Simulation summary

When trimethylamine adsorbed on bare Cu(111) (0.88 nm² cell) is calculated with r2SCAN+rVV10, the nearest-neighbour distance from the molecule's N to surface Cu is 2.20 Å and the Bader net charge of the adsorbate is 0.05 e.